Simulation summary

crystal; space group; lab value; theory; calculated band gap [eV]
zirconium(IV) oxide (ZrO2); Pbcn, #60; ZrO2 (phase not stated): band gap = 5.8 eV; HSE06; 5.96
Cl2SiY2; P-3m1, #164; -; HSE06; 0.28
ThZn2C2 (thorium zinc carbide); P-3m1, #164; -; HSE06+D3; 1.47
Ba4F7SbTe2; R3m, #160; -; HSE06+D3; 1.47
Ag3TaTe4 (silver tantalum telluride); P-43m, #215; -; HSE06; 1.98
LaZrTaO6 (lanthanum zirconium tantalum oxide); P321, #150; -; r2SCAN; 4.69
Li2PdTe (lithium palladium telluride); F-43m, #216; -; r2SCAN+rVV10; 0.14
CaCd2Sb2 (calcium cadmium antimonide); P-3m1, #164; -; HSE06; 0.76
ThPN; Cmcm; -; HSE06; 0.00
YScFe4 intermetallic; F-43m, #216; -; PBE; 0.00
K5V3F20 (potassium vanadium fluoride); P-1, #2; -; HSE06; 3.69
CaHfMoH6 (calcium hafnium molybdenum hydride); F-43m, #216; -; HSE06; 1.78
thallium tetrathiophosphate (Tl3PS4); I-43m, #217; Tl3PS4 (Pnma): band gap = 2.0 eV (from S K emission and absorption edges, error 0.2 eV, X-ray emission and absorption); HSE06; 2.41
lead metatantalate (PbTa2O6); P4/m, #83; -; HSE06; 4.13
Sb2OS2; P21/m; -; HSE06; 0.52
cadmium carbodiimide (CdCN2); R-3m, #166; -; G0W0 with spin-orbit coupling; 4.21